Calculated properties

HfSe2Cl2 (space group P-1)
functional: HSE06+D3(BJ)
E_form: -1.47 eV per atom

Cs3AuC4N4 (space group R3c)
functional: vdW-DF-C09
E_form: -0.27 eV per atom

NaAcPb2Se4 (space group I4/mmm)
functional: r2SCAN+SOC
E_form: -1.30 eV per atom

GaAlO3 (space group R-3)
functional: SCAN
remark: doubtful: it includes the strain energy of another functional's geometry
E_form: -2.75 eV per atom

ScPt2Si2 (space group C2/m)
functional: HSE06
E_form: -1.08 eV per atom

TiNb2VN4 (space group Pmm2)
functional: r²SCAN
E_form: -1.40 eV per atom

Sn3NiN (space group Cmcm)
functional: optB88-vdW
remark: doubtful: it includes the strain energy of another functional's geometry
E_form: 0.19 eV per atom

Cu2ZnI4 (space group I-42m)
functional: rMS-RPBEl
remark: doubtful: it includes the strain energy of another functional's geometry
E_form: -0.26 eV per atom